We ran rev-vdW-DF2 on Co(acac)2 adsorbed on the Al/Co termination of CoAl(110) (acac: acetylacetonate) (remark: the program warned about an electronic state) and found that its shortest bond from adsorbate Co to surface Co is 2.75 angstrom and its shortest C–Al bond length between adsorbate and surface is 2.42 angstrom.